{"formula": "Au8In", "sg": "#139", "xc": "SOGGA", "V/N [A^3/atom]": 17.1}
{"formula": "C4Fe3LuMnSc", "sg": "#5", "xc": "MACE-MPA-0 (machine-learned potential)", "V/N [A^3/atom]": 10.7}